| compound | system | method | remark | increase in infrared intensity per cell (equivalent single line of the same height) [km/mol] |
|---|---|---|---|---|
| Q³ α-cristobalite SiO2(101) surface (4.9 SiOH nm⁻²) | gain peak (mostly the O-H stretch of OH bonded to Hf) in the infrared difference spectrum (after less before, reacting groups only, field normal to the surface, 20 cm-1 line width) of the step Hf-O-H* + ZrCl4 → Hf-O-ZrCl3* + HCl (earlier: HfCl4 binds at O-H and loses Cl as HCl, then H2O replaces the grafted group's Cl with OH, releasing HCl (three times)), cell area 1.6 nm² | r2SCAN+rVV10 | not checked against measurements; the product may have lower forms | 32 |